At the r2SCAN ΔSCF on r2SCAN+rVV10 geometries level, a Cl atom (bonded to Si) of intact adsorbed SiMe2Cl2 on adsorbate-free Ir(111) (θ = 0.98 nm⁻²) (remark: not checked against measurements; at best metastable, as a reacted form is lower) shows an initial-state part of the Cl 2p3/2 shift (relative to Cl bonded to Si in gaseous SiMe2Cl2, after adding the adsorbate-free surface's work function) of 0.98 eV.